Computed values

- gas-phase reaction AlH3(NMe3) → AlH3 + NMe3: a collision-limit estimate on PBE0-D3(BJ) (remark: not checked against measurements) log10 of the upper limit to the high-pressure-limit rate constant (s⁻¹) at 200 °C 2.8, log10 of the upper limit to the high-pressure-limit rate constant (s⁻¹) at 300 °C 5.3, log10 of the upper limit to the high-pressure-limit rate constant (s⁻¹) at 400 °C 7.1
- gas-phase reaction [InMe2(OAc)]2 → 2 InMe2(OAc): a collision-limit estimate on PBE0-D3(BJ) (remark: not checked against measurements) log10 of the upper limit to the high-pressure-limit rate constant (s⁻¹) at 200 °C 11.0, log10 of the upper limit to the high-pressure-limit rate constant (s⁻¹) at 300 °C 12.6
- gas-phase reaction NiBr → Ni + Br: a collision-limit estimate on CCSD(T)//PBE0-D3(BJ) (remark: not checked against measurements; a ground state's spin is unsure) log10 of the upper limit to the high-pressure-limit rate constant (s⁻¹) at 200 °C -19.3, log10 of the upper limit to the high-pressure-limit rate constant (s⁻¹) at 300 °C -13.4, log10 of the upper limit to the high-pressure-limit rate constant (s⁻¹) at 400 °C -9.2
- gas-phase reaction VCl2 → VCl + Cl: a collision-limit estimate on ωB97M-V//PBE0-D3(BJ) (remark: not checked against measurements) log10 of the upper limit to the high-pressure-limit rate constant (s⁻¹) at 200 °C -34.0, log10 of the upper limit to the high-pressure-limit rate constant (s⁻¹) at 300 °C -25.1, log10 of the upper limit to the high-pressure-limit rate constant (s⁻¹) at 400 °C -18.8
- the gas-phase reaction Ti(NiPr2)(OMe)3 → Ti(OMe)3 + NiPr2: a collision-limit estimate on r2SCAN-D4//PBE0-D3(BJ) (remark: not checked against measurements) log10 of the upper limit to the high-pressure-limit rate constant (s⁻¹) at 200 °C -10.4, log10 of the upper limit to the high-pressure-limit rate constant (s⁻¹) at 300 °C -4.8, log10 of the upper limit to the high-pressure-limit rate constant (s⁻¹) at 400 °C -0.8
- gas-phase reaction AlEt3(NCMe) → AlEt3 + MeCN, NCMe: acetonitrile: a collision-limit estimate on r2SCAN-D4//PBE0-D3(BJ) (remark: not checked against measurements) log10 of the upper limit to the high-pressure-limit rate constant (s⁻¹) at 200 °C 8.7, log10 of the upper limit to the high-pressure-limit rate constant (s⁻¹) at 300 °C 10.2, log10 of the upper limit to the high-pressure-limit rate constant (s⁻¹) at 400 °C 11.3
- gas-phase reaction [Zn(NMe2)2]2 → 2 Zn(NMe2)2: a collision-limit estimate on CCSD(T)//PBE0-D3(BJ) (remark: not checked against measurements) log10 of the upper limit to the high-pressure-limit rate constant (s⁻¹) at 200 °C 0.3, log10 of the upper limit to the high-pressure-limit rate constant (s⁻¹) at 300 °C 3.5, log10 of the upper limit to the high-pressure-limit rate constant (s⁻¹) at 400 °C 5.8
- gas-phase reaction MgEtCl → MgCl + Et: a collision-limit estimate on PBE0-D3(BJ) (remark: not checked against measurements) log10 of the upper limit to the high-pressure-limit rate constant (s⁻¹) at 200 °C -6.0, log10 of the upper limit to the high-pressure-limit rate constant (s⁻¹) at 300 °C -1.8, log10 of the upper limit to the high-pressure-limit rate constant (s⁻¹) at 400 °C 1.2
- gas-phase reaction [Lu(OMe)3]2 → 2 Lu(OMe)3: a collision-limit estimate on ωB97M-V//PBE0-D3(BJ) (remark: not checked against measurements) log10 of the upper limit to the high-pressure-limit rate constant (s⁻¹) at 200 °C -9.4, log10 of the upper limit to the high-pressure-limit rate constant (s⁻¹) at 300 °C -4.0, log10 of the upper limit to the high-pressure-limit rate constant (s⁻¹) at 400 °C -0.2
- the gas-phase reaction HfCl3(OtBu) → HfCl2(OtBu) + Cl: a collision-limit estimate on CCSD(T)//PBE0-D3(BJ) (remark: not checked against measurements) log10 of the upper limit to the high-pressure-limit rate constant (s⁻¹) at 200 °C -38.7, log10 of the upper limit to the high-pressure-limit rate constant (s⁻¹) at 300 °C -28.9, log10 of the upper limit to the high-pressure-limit rate constant (s⁻¹) at 400 °C -22.0
- gas-phase reaction ZnMe(iPr) → ZnMe + iPr: a collision-limit estimate on r2SCAN-D4//PBE0-D3(BJ) (remark: not checked against measurements) log10 of the upper limit to the high-pressure-limit rate constant (s⁻¹) at 200 °C -7.3, log10 of the upper limit to the high-pressure-limit rate constant (s⁻¹) at 300 °C -2.7, log10 of the upper limit to the high-pressure-limit rate constant (s⁻¹) at 400 °C 0.5
- gas-phase reaction In(allyl)Cl2 → InCl2 + allyl: a collision-limit estimate on ωB97M(2)//PBE0-D3(BJ) (remark: not checked against measurements) log10 of the upper limit to the high-pressure-limit rate constant (s⁻¹) at 200 °C -3.8, log10 of the upper limit to the high-pressure-limit rate constant (s⁻¹) at 300 °C 0.1, log10 of the upper limit to the high-pressure-limit rate constant (s⁻¹) at 400 °C 2.8
- gas-phase reaction CoMe(CO)4 → CoMe(CO)3 + CO: a collision-limit estimate on PBE0-D3(BJ) (remark: not checked against measurements; a ground state's spin is unsure) log10 of the upper limit to the high-pressure-limit rate constant (s⁻¹) at 200 °C 5.1, log10 of the upper limit to the high-pressure-limit rate constant (s⁻¹) at 300 °C 7.5, log10 of the upper limit to the high-pressure-limit rate constant (s⁻¹) at 400 °C 9.1
- gas-phase reaction WCl5(OEt) → WCl5 + OEt: a collision-limit estimate on PBE0-D3(BJ) (remark: not checked against measurements; spin-orbit coupling is treated only roughly) log10 of the upper limit to the high-pressure-limit rate constant (s⁻¹) at 200 °C -8.7, log10 of the upper limit to the high-pressure-limit rate constant (s⁻¹) at 300 °C -3.7, log10 of the upper limit to the high-pressure-limit rate constant (s⁻¹) at 400 °C -0.2
- the gas-phase reaction GeMe3(NC4H8) → GeMe3 + NC4H8, NC4H8: pyrrolidino: a collision-limit estimate on CCSD(T)//PBE0-D3(BJ) (remark: not checked against measurements) log10 of the upper limit to the high-pressure-limit rate constant (s⁻¹) at 200 °C -16.0, log10 of the upper limit to the high-pressure-limit rate constant (s⁻¹) at 300 °C -9.7, log10 of the upper limit to the high-pressure-limit rate constant (s⁻¹) at 400 °C -5.3
- gas-phase reaction Bi(iPr)Cl2 → BiCl2 + iPr: a collision-limit estimate on ωB97M(2)//PBE0-D3(BJ) (remark: not checked against measurements) log10 of the upper limit to the high-pressure-limit rate constant (s⁻¹) at 200 °C -2.5, log10 of the upper limit to the high-pressure-limit rate constant (s⁻¹) at 300 °C 1.4, log10 of the upper limit to the high-pressure-limit rate constant (s⁻¹) at 400 °C 4.0
- gas-phase reaction LaCp2(OH) → LaCp2 + OH: a collision-limit estimate on ωB97M-V//PBE0-D3(BJ) (remark: not checked against measurements) log10 of the upper limit to the high-pressure-limit rate constant (s⁻¹) at 200 °C -42.1, log10 of the upper limit to the high-pressure-limit rate constant (s⁻¹) at 300 °C -31.9, log10 of the upper limit to the high-pressure-limit rate constant (s⁻¹) at 400 °C -24.8
- gas-phase reaction Ge(NMe2)2(OH)2 → Ge(NMe2)(OH)2 + NMe2: a collision-limit estimate on ωB97M(2)//PBE0-D3(BJ) (remark: not checked against measurements) log10 of the upper limit to the high-pressure-limit rate constant (s⁻¹) at 200 °C -14.7, log10 of the upper limit to the high-pressure-limit rate constant (s⁻¹) at 300 °C -8.6, log10 of the upper limit to the high-pressure-limit rate constant (s⁻¹) at 400 °C -4.3
- the gas-phase reaction WF5(NCO) → WF5 + NCO: a collision-limit estimate on ωB97M-V//PBE0-D3(BJ) (remark: not checked against measurements) log10 of the upper limit to the high-pressure-limit rate constant (s⁻¹) at 200 °C -17.7, log10 of the upper limit to the high-pressure-limit rate constant (s⁻¹) at 300 °C -11.1, log10 of the upper limit to the high-pressure-limit rate constant (s⁻¹) at 400 °C -6.5
- the gas-phase reaction Hf(vinyl)4 → Hf(vinyl)3 + vinyl: a collision-limit estimate on CCSD(T)//PBE0-D3(BJ) (remark: not checked against measurements) log10 of the upper limit to the high-pressure-limit rate constant (s⁻¹) at 200 °C -19.7, log10 of the upper limit to the high-pressure-limit rate constant (s⁻¹) at 300 °C -12.9, log10 of the upper limit to the high-pressure-limit rate constant (s⁻¹) at 400 °C -8.2
- the gas-phase reaction InH3(OMe2) → InH3 + Me2O: a collision-limit estimate on CCSD(T)//PBE0-D3(BJ) (remark: not checked against measurements) log10 of the upper limit to the high-pressure-limit rate constant (s⁻¹) at 200 °C 9.8, log10 of the upper limit to the high-pressure-limit rate constant (s⁻¹) at 300 °C 10.9, log10 of the upper limit to the high-pressure-limit rate constant (s⁻¹) at 400 °C 11.7
- the gas-phase reaction Mg(NHtBu)2 → Mg(NHtBu) + NHtBu: a collision-limit estimate on ωB97M-V//PBE0-D3(BJ) (remark: not checked against measurements) log10 of the upper limit to the high-pressure-limit rate constant (s⁻¹) at 200 °C -17.1, log10 of the upper limit to the high-pressure-limit rate constant (s⁻¹) at 300 °C -10.7, log10 of the upper limit to the high-pressure-limit rate constant (s⁻¹) at 400 °C -6.1
- gas-phase reaction AlH2Me → AlH2 + Me: a collision-limit estimate on r2SCAN-D4//PBE0-D3(BJ) (remark: not checked against measurements) log10 of the upper limit to the high-pressure-limit rate constant (s⁻¹) at 200 °C -17.4, log10 of the upper limit to the high-pressure-limit rate constant (s⁻¹) at 300 °C -11.2, log10 of the upper limit to the high-pressure-limit rate constant (s⁻¹) at 400 °C -6.9
- gas-phase reaction SeCl(NCO) → SeCl + NCO: a collision-limit estimate on CCSD(T)//PBE0-D3(BJ) (remark: not checked against measurements) log10 of the upper limit to the high-pressure-limit rate constant (s⁻¹) at 200 °C -9.5, log10 of the upper limit to the high-pressure-limit rate constant (s⁻¹) at 300 °C -4.9, log10 of the upper limit to the high-pressure-limit rate constant (s⁻¹) at 400 °C -1.6